Computed values

| compound | symmetry | system | functional | result |
|---|---|---|---|---|
| beta-Ga2Se3 | Cc | +0.5% [010] uniaxial strain | r2SCAN meta-GGA | strain energy 0.066 meV atom⁻¹; uniaxial tensile stress (negative in compression) 0.243 GPa |
| Y5ScNi2Zn4 | C2/m | +3% biaxial strain in the (001) plane | PET-OMAD-S (machine-learned potential) | strain energy 13.32 meV atom⁻¹; ⟨σ∥⟩ (tension positive) 3.390 GPa |
| C4Cr3Nb | Pm-3m | (001) plane strained biaxially by -1% | PET-OMat-S (machine-learned potential) | strain energy 2.629 meV atom⁻¹; ⟨σ∥⟩ (tension positive) -4.554 GPa |
| Fe9Hf2Sc | R-3m | -3% [0001] uniaxial strain | PET-OMat-S (machine-learned potential) | strain energy 8.052 meV atom⁻¹; uniaxial tensile stress (negative in compression) -6.410 GPa |
| In2Se3Zr | P21/m | (010) plane strained biaxially by -1.2% | rev-vdW-DF2 | strain energy 1.630 meV atom⁻¹; ⟨σ∥⟩ (tension positive) -0.783 GPa |
| ordered Hf1.5Zr0.5Ni2GaSb | C2 | +1.2% [001] uniaxial strain | r2SCAN meta-GGA | strain energy 1.655 meV atom⁻¹; uniaxial tensile stress (negative in compression) 2.550 GPa |
| MnSeO4 | Cmcm | -0.75% biaxial strain in the (001) plane | CHGNet 0.3.0 (machine-learned potential) | strain energy 0.336 meV atom⁻¹; ⟨σ∥⟩ (tension positive) -0.529 GPa |
| BiLuO6Sr2 | C2/m | (010) plane strained biaxially by +1.6% | DFT (PBEsol) | strain energy 5.667 meV atom⁻¹; ⟨σ∥⟩ (tension positive) 4.050 GPa |
| C2H8FN4O4P | Cc | -1.6% [001] uniaxial strain | rVV10 | strain energy 0.098 meV atom⁻¹; uniaxial tensile stress (negative in compression) -0.305 GPa |
| CoNi7 | Fm-3m | (001) plane strained biaxially by -1.5%, remaining dimensions unchanged | MACE-MPA-0 (machine-learned potential) | strain energy 7.753 meV atom⁻¹; ⟨σ∥⟩ (tension positive) -7.925 GPa |
| wolframite-type MgWO4 | P2/c | -1.5% uniaxial strain along [010], other dimensions held | TM | strain energy 2.117 meV atom⁻¹; uniaxial tensile stress (negative in compression) -3.655 GPa |
| CoTi | Pm-3m | -3.6% [111] uniaxial strain | MEAM (force field) | strain energy 16.72 meV atom⁻¹; uniaxial tensile stress (negative in compression) -12.29 GPa |
| FeMn3Ni3 | R3m | -1.6% [0001] uniaxial strain | PET-MAD-S 1.6 (machine-learned potential) | strain energy 3.763 meV atom⁻¹; uniaxial tensile stress (negative in compression) -7.354 GPa |
| CdCu2GeSe2Te2 | C2 | (010) plane strained biaxially by -0.8% | MACE-MPA-0 (machine-learned potential) | strain energy 0.504 meV atom⁻¹; ⟨σ∥⟩ (tension positive) -0.378 GPa |
| BiIn4P2Sb | Pmm2 | -1.5% [100] uniaxial strain | MACE-MPA-0+D3(BJ) (machine-learned potential) | strain energy 0.828 meV atom⁻¹; uniaxial tensile stress (negative in compression) -0.566 GPa |
| ordered Mg0.5Cd0.25Zn0.25O | Pm | +1.6% [100] uniaxial strain | DFT (PBEsol) | strain energy 0.942 meV atom⁻¹; uniaxial tensile stress (negative in compression) 1.701 GPa |